Crystal	Space group	Case	Functional	Remark	Result
CuGa(Te1−xSex)2 (x = 0.25)	#122	random solid solution	r²SCAN+rVV10	-	mixing energy per atom (ΔE_mix) 13.9 meV/atom; ΔH_mix/[x(1 − x)] 0.149 eV per shared site; volumetric mass density 5.93 g/cm3; (V − V_Vegard)/V_Vegard 0.1 %
Nb3Si0.5Ga1.5	#127	random solid solution	r²SCAN	-	mixing energy per atom (ΔE_mix) -20.6 meV/atom; ΔH_mix/[x(1 − x)] -0.275 eV per shared site; volumetric mass density 7.99 g/cm3; (V − V_Vegard)/V_Vegard 0.0 %
Ga1.25Rh0.75Se3	Cc	random alloy	r²SCAN	The cell didn't keep the structure that is given, since its atoms moved up to 0.9 Å from their sites, so its values are those of a distorted form	mixing energy per atom (ΔE_mix) 98.7 meV/atom; ΔH_mix/[x(1 − x)] 1.052 eV per shared site; net spin magnetic moment per atom 0.01 μB/atom; volumetric mass density 5.61 g/cm3; (V − V_Vegard)/V_Vegard 1.4 %
Ti2Sc2Co4Ge7	#139	random solid solution	r²SCAN	-	mixing energy per atom (ΔE_mix) 5.4 meV/atom; ΔH_mix/[x(1 − x)] 0.081 eV per shared site; net spin magnetic moment per atom 0.00 μB/atom; volumetric mass density 7.18 g/cm3; (V − V_Vegard)/V_Vegard -0.4 %